ZrTaFe2 intermetallic (P4/mmm) was studied in HSE06 (remark: doubtful), where its volume equals 16.7 Å³/atom.
KCsS (P63/mmc) was studied in DD-r2SCANH, where its calculated smallest direct gap equals 3.554 eV.
NaInS2 (sodium indium sulfide) (P-3m1) was studied in HSE06, where its calculated band gap equals 2.98 eV. In the lab, NaInS2 (R-3m) shows a band gap of 2.3 eV.
Within r2SCAN, BaYAgSSe2 (Cmcm) is found to have an energy of formation of -1.87 eV/atom.
YSeF (P4/nmm) was studied in r2SCAN+D3(BJ), where its lowest optical phonon at the zone centre (negative if imaginary) equals 101.3 cm⁻¹, its mean electronic relative permittivity equals 6.169 and its long-wavelength refractive index (mean over directions) equals 2.484.
3R-MoTe2 (P = 3 GPa) was studied in r2SCAN+rVV10, where its change in volume equals -6.510 %.
Within r2SCAN, Zn6S2Te3Se (P1) is found to have a lowest optical phonon at the zone centre (negative if imaginary) of 52.28 cm⁻¹.
Cs4ZnSb2 (R-3m) was studied in PET-MAD-S 1.6 (machine-learned potential) (remark: without LO-TO splitting), where its top optical phonon equals 288 cm-1.
Within MN15-L, Al2TaNbO8 (Imm2) is found to have a mean electron mass of 1.61 m_e.
KLi4NBr2 (R-3m) was studied in MACE-MPA-0 (machine-learned potential), where its energy of formation equals -1.03 eV/atom.
Ga5P2AsBi2 (C2) was studied in PET-OMat-S (machine-learned potential), where its shear modulus (Hill average) equals 33.13 GPa, its Young's modulus (Hill average) equals 81.82 GPa, its Poisson's ratio (Hill average) equals 0.235, its longitudinal speed of sound in a polycrystal equals 4.064 km/s, its transverse speed of sound in a polycrystal equals 2.393 km/s and its elastic Debye temperature equals 266.7 K.
Within r2SCAN+SOC, PbGa2Te4 (lead gallium telluride) (Cccm) is found to have an energy of formation of -0.38 eV/atom.
ScAlN2 (R-3m) (+2% biaxial strain in the (0001) plane) was studied in PBEsol, where its calculated band gap equals 0.45 eV.
Within HSE06, ZnIn2SnN4 (zinc indium tin nitride) (I-42m) is found to have a calculated band gap of 0.85 eV.
Within PET-OMAD-S (machine-learned potential), InB2N2P (I-4m2) is found to have a shear modulus (Hill average) of 99.83 GPa, a Young's modulus (Hill average) of 252.6 GPa, an elastic constant C11 of 307.3 GPa, an elastic constant C12 of 49.49 GPa, an elastic constant C13 of 145.7 GPa and an elastic constant C33 of 359.5 GPa.
Within r2SCANh, Ba2PI (R3m) is found to have a calculated band gap of 2.21 eV.
SnGe (tin germanide) (P3m1) (+1.5% (11-20) biaxial strain) was studied in revTPSS, where its energy relative to the unstrained cell equals 4.326 meV/atom and its mean in-plane stress, positive in tension equals 1.607 GPa.
NaLi2H3I2ClBr3 (P1) was studied in r2SCAN, where its bulk modulus equals 9 GPa.
Sc3Co2Ni intermetallic (P4/mmm) was studied in r2SCAN+rVV10, where its density of states within about 0.4 eV of the Fermi level equals 0.404 states/eV per atom, its spin polarisation near the Fermi level equals 26.83 % and its largest spin moment on one atom equals 1.151 μB.
FeCo2Ga (Fm-3m) (+0.75% uniaxial strain along [111]) was studied in CHGNet 0.3.0 (machine-learned potential) (remark: without LO-TO splitting), where its top optical phonon equals 152 cm-1.
K3AgO2 (potassium silver oxide) (Ibam) was studied in PBEsol, where its bulk modulus equals 33 GPa.
Within HSE06, Zr2N2S (P-3m1) (uniaxially strained by -2.4% along [0001]) is found to have a calculated smallest direct gap of 2.554 eV.
SrMgSb (strontium magnesium antimonide) (I4/mmm) was studied in PET-OMat-S (machine-learned potential), where its bulk modulus equals 38 GPa.
NaInTe2 (R-3m) was studied in PBEsol (remark: without LO-TO splitting), where its top optical phonon equals 162 cm-1.
Within PET-MAD-S 1.6 (machine-learned potential), Fr2Ga2Bi2O (francium gallium bismuth oxide) (C2/m) is found to have a bulk modulus of 20 GPa.
Within HSE06, Cs4Pt2S2TeSe (Cm) is found to have a calculated smallest direct gap of 2.335 eV.
CsNaLiTaS4 (I-4) was studied in SCAN0, where its calculated smallest direct gap equals 4.569 eV.
Au2GeO3 (Cc) was studied in r2SCAN, where its calculated band gap equals 0.79 eV.
Within HSE06, Cd3S2Se (Immm) (at 0.5 GPa) is found to have a lowest optical phonon at the zone centre (negative if imaginary) of 58.89 cm⁻¹.
Within PET-OMat-S (machine-learned potential), BaV2P2 (barium vanadium phosphide) (I4/mmm) is found to have a bulk modulus of 81 GPa.
Within r2SCAN+D3(BJ)-ATM, 4H-SnS2 (+1.5% [1-100]/[11-20] shear strain) is found to have an energy relative to the unstrained cell of 0.806 meV/atom and a shear stress of 0.740 GPa.
SnGe2C (R3m) (P = 4 GPa) was studied in BEEF-vdW, where its density of states within about 0.2 eV of the Fermi level equals 0.064 states/eV per atom.